Computed values

| Crystal | Space group | Method | Remark | Mixing energy relative to RuIr3 and FeIr3 in the I4/mmm structure [meV/atom] |
|---|---|---|---|---|
| FeRuIr6 | Cmmm, No. 65 | LDA | not the ground state; doubtful: it includes the strain energy of another functional's geometry | 3.887 |